Task: estimate the CCSD(T)//ωB97X-D3(BJ) result for the gas-phase dissociative electron attachment e⁻ + Si(vinyl)F2 → Si(vinyl)F + F⁻ (remark: not checked against measurements).
Answer: thermochemical threshold energy at 0 K 1.68 eV

Q: What does B2GP-PLYP-D3(BJ)//ωB97X-D3(BJ) give for the gas-phase dissociative ionization e⁻ + HfCl4(SMe2) → HfCl3(SMe2) + Cl⁺ + 2 e⁻ (remark: not checked against measurements)?
A: The thermochemical threshold energy at 0 K is 18.09 eV.

Task: estimate the ωB97M-V//ωB97X-D3(BJ) result for the gas-phase ion-pair formation e⁻ + ZnH(NEt2) → Zn(NEt2)⁺ + H⁻ + e⁻ (remark: not checked against measurements).
Answer: thermochemical threshold energy at 0 K 9.89 eV

Q: What does PBE0-D3(BJ)//ωB97X-D3(BJ) give for the gas-phase dissociative electron attachment e⁻ + SiCl2(OMe2) → SiCl(OMe2)⁻ (as loosely held pieces) + Cl (remark: not checked against measurements)?
A: The thermochemical threshold energy at 0 K is 3.52 eV.